Computed values

CuV3O8 (space group Cm) by PBEsol+U → highest infrared-active longitudinal optical mode frequency 1049 1/cm
ZnIn2SnAs4 (space group I-42m) by r²SCAN+rVV10 → first moment of the normalized phonon density of states 152 1/cm, Debye temperature from the mean phonon frequency 293 K, width of the widest forbidden frequency range between phonon bands 0 1/cm, E_ZPE 28.4 meV atom⁻¹, heat capacity per unit mass at constant volume and 298 K 0.265 J/g·K
BaCaGe (space group P4/nmm), at 300 K by r2SCAN meta-GGA → phonon frequency at which cumulative κ_lat reaches 50% of the total 51 1/cm, phonon frequency at which cumulative κ_lat reaches 90% of the total 173 1/cm
Ag2BeSiTe4 (space group I-4) by r²SCAN+rVV10 → per-axis rms displacement of Ag atoms from equilibrium at 298 K 0.161 Å, per-axis rms displacement of Be atoms from equilibrium at 298 K 0.125 Å, per-axis rms displacement of Si atoms from equilibrium at 298 K 0.105 Å, per-axis rms displacement of Te atoms from equilibrium at 298 K 0.117 Å
Ca2P2Se6 (space group R-3) by r²SCAN+rVV10 → high-frequency edge of the phonon DOS 488 1/cm, first moment of the normalized phonon density of states 192 1/cm, Debye temperature from the mean phonon frequency 369 K, width of the widest forbidden frequency range between phonon bands 120 1/cm, E_ZPE 35.8 meV atom⁻¹, heat capacity per unit mass at constant volume and 298 K 0.368 J/g·K
HgZnSe2 (space group P-4m2), holes by HSE06 + SOC → Seebeck coefficient at 300 K and a carrier concentration of 1e+18 cm⁻³ 387 μV K⁻¹, Seebeck coefficient at 300 K and a carrier concentration of 1e+19 cm⁻³ 222 μV K⁻¹, Seebeck coefficient at 300 K and a carrier concentration of 1e+20 cm⁻³ 117 μV K⁻¹, Seebeck coefficient at 300 K and a carrier concentration of 1e+21 cm⁻³ 39 μV K⁻¹
In4Te3 (space group Pnnm) by r²SCAN and r²SCAN+rVV10 → static k value 31.1
Mn5VO8 (space group C2/m) by r²SCAN+U (remark: has imaginary modes) → largest imaginary phonon frequency -149 1/cm, high-frequency edge of the phonon DOS 862 1/cm, highest long-wavelength LO phonon frequency ω_LO 862 1/cm
HfAl4C4 (space group P-3m1), Hf 4f photoelectron line, reference: hafnium, in space group 194 by r2SCAN meta-GGA → binding energy below the Fermi energy 14.46 eV, BE shift 0.26 eV, initial-state shift -0.33 eV, BE shift due to core-hole screening 0.59 eV
Cu2ZnSiSe2S2 (space group Fmm2) by r2SCAN meta-GGA → theoretical energy band gap 1.21 eV
MgGa2Se4 (space group I-4) by r²SCAN+rVV10 and r²SCAN → maximum squared thickness-shear coupling factor 1.1 %, maximum effective transverse piezoelectric stress constant of a clamped thin film 0.19 C/m², maximum thin-film energy harvesting figure of merit 0.46 GPa
PdAu2Zn2 (space group R-3m) by PBEsol + SOC → resistivity ρ at 300 K 8.7 μΩ cm
K5AgBi2 (space group R-3m) by r²SCAN+rVV10 → high-frequency edge of the phonon DOS 175 1/cm, highest long-wavelength LO phonon frequency ω_LO 175 1/cm, first moment of the normalized phonon density of states 82 1/cm, Debye temperature from the mean phonon frequency 158 K, width of the widest forbidden frequency range between phonon bands 28 1/cm, E_ZPE 15.3 meV atom⁻¹
thortveitite-type Mg2P2O7, CB electrons by r²SCAN + SOC → Seebeck coefficient at 900 K and a carrier concentration of 1e+18 cm⁻³ -540 μV K⁻¹, Seebeck coefficient at 900 K and a carrier concentration of 1e+19 cm⁻³ -343 μV K⁻¹, Seebeck coefficient at 900 K and a carrier concentration of 1e+20 cm⁻³ -160 μV K⁻¹
K3AsS3 (space group P213) by r²SCAN+rVV10 and r²SCAN → maximum squared thickness-shear coupling factor 0.0 %, maximum effective transverse piezoelectric stress constant of a clamped thin film 0.01 C/m², maximum thin-film energy harvesting figure of merit 0 GPa
Zn4BeS5 (space group I-4m2) by r2SCAN meta-GGA → wavenumber of the most intense infrared band 427 1/cm, intensity of the strongest infrared line 1236 km/mol, combined IR intensity of all vibrational modes 3530 km/mol, highest infrared-active longitudinal optical mode frequency 581 1/cm